Computed values

With r²SCAN, we obtain for a (111)-oriented TaWB₂ surface [Amm2, orthorhombic] (remark: on the TaB side of (111), next to Ta and W, at a higher saddle than the lowest, with the bond at 1.21 Å) an ETS(N₂ dissociation, r²SCAN) of 0.50 eV.